Computed values

Formula; Method; Remark; Log10 of the forward rate constant in s⁻¹ (200 °C); Log10 of the forward rate constant in s⁻¹ (300 °C); Log10 of the forward rate constant in s⁻¹ (400 °C); Log10 of the backward rate constant in s⁻¹ (300 °C, per site at unit coverages); Log10 of the reaction probability per collision from the gas (300 °C)
H-transfer step from adsorbed CH2CHCHCH2 to the Ru(10-11) surface, CH2CHCHCH2* → CH2CHCHCH* + H*; harmonic transition-state theory on r2SCAN+rVV10//rev-vdW-DF2; the same calculation in rev-vdW-DF2 missed its lab check on barriers; 10.9; 11.3; 11.6; 6.9; 0.0